Simulation summary

Q: What does PBEsol give for tetragonal Ba<sub>2</sub>Sr<sub>2</sub>InGa<sub>3</sub>Al<sub>4</sub> (I4mm) (strained +1.5% in shear between [110] and [001])?
A: The calculated bandgap energy is 0.00 eV.

Task: estimate the SevenNet-0 (machine-learned potential) result for cubic LaNi<sub>4</sub>Cu (F-43m).
Answer: volume 14.2 Å3/atom

Q: What does rSCAN give for tetragonal Y<sub>2</sub>RuNi (P4/mmm)?
A: The DOS within ~0.4 eV of E<sub>F</sub> is 0.449 states/eV per atom.

Q: What does PBEsol give for tetragonal MgSc<sub>2</sub>Ru (P4/mmm) (cell parameters taken from MgSc<sub>2</sub>Zr)?
A: The min. optical phonon freq. at Γ (imag. as negative) is 94.99 cm-1.

Q: What does PBEsol give for orthorhombic Mo<sub>2</sub>PtCu (Pmm2)?
A: The ν<sub>VRH</sub> is 0.355, the longitudinal wave speed c<sub>L</sub> in a polycrystal is 5.367 km s⁻¹, the transverse acoustic velocity v<sub>T</sub> in polycrystalline form is 2.545 km s⁻¹ and the elastic Debye temperature θ<sub>D</sub> is 352.0 K.

Task: estimate the rev-vdW-DF2 result for tetragonal Nb<sub>4</sub>CN<sub>2</sub> (I-4m2).
Answer: volume 12.3 Å3/atom

Q: What does BLYP give for cubic CrAg<sub>3</sub>S<sub>4</sub> (P-43m)?
A: The net magnetization is 0.14 μ_B/atom.

Task: estimate the MS2 result for tetragonal CsRbNa<sub>2</sub>S<sub>2</sub> (P4mm).
Answer: E<sub>f</sub> -1.20 eV/atom

Q: What does PET-OMAD-S (machine-learned potential) give for tetragonal NaCdP (P4/nmm)?
A: The volume is 21.7 Å3/atom.

Q: What does DD-r2SCANH give for rhombohedral RbMgAs<sub>3</sub>O<sub>6</sub> (R3)?
A: The calculated bandgap energy is 6.66 eV.

Q: What does HSE06 give for tetragonal silver selenogallate (P-4m2) (remark: doubtful: it includes the strain energy of another functional's geometry)?
A: The E<sub>f</sub> is -0.55 eV/atom.
When AgGaSe2 (I-42d) is measured, the formation enthalpy is -239.4 kJ/mol (298 K, EMF).

Task: estimate the BEEF-vdW result for tetragonal Co<sub>3</sub>RuPd<sub>4</sub>Si<sub>4</sub> (I-42m).
Answer: net magnetization 0.20 μ_B/atom